[PBEsol] MgPdPt2N3F3 in #6 (remark: doubtful: it includes the strain energy of another functional's geometry): energy relative to the composition-weighted average of MgPt3N3F3 and MgPd3N3F3 in their Pm forms = -52.25 meV per atom